DFT results

Compound & Symmetry & System & Functional & Result \\
\hline
Zr₂NiSi₂ & C2/m, #12 & Ge_Si (4-fold site), 1 in 12 & DFT (r2SCAN) & lattice parameter a 9.814 Å; unit-cell parameter b 3.895 Å; unit-cell edge length c 9.518 Å; average distance from the impurity site to the 4 nearest atoms 2.430 Å; volume change per atom 0.481 % \\
Pd₆Pt₂Zn₃Cd & I4mm, #107 & - & DFT (r2SCAN) & incompressibility 173 GPa \\